Compound; Space group; Theory; Remark; Result
TiAu8; I4/mmm, no. 139; MACE-MPA-0 (machine-learned potential); -; "arithmetic mean of the Voigt and Reuss shear moduli 23.05 GPa; Young's modulus (Voigt–Reuss–Hill average) 65.31 GPa; elastic stiffness c11 153.8 GPa; elastic stiffness c12 111.9 GPa; elastic stiffness c13 123.4 GPa; elastic stiffness c33 150.4 GPa"
Rb2Sc2Bi2Se; I4/mmm, no. 139; optPBE-vdW; -; formation energy -0.9 eV/atom
Pb2CuInO3S; P4/nmm, no. 129; vdW-DF-cx; -; optical transition energy (median) 3.852 eV
HfAu4Zn; F-43m, no. 216; DFT-HSE06; doubtful: it includes the strain energy of another functional's geometry; formation energy 0.0 eV/atom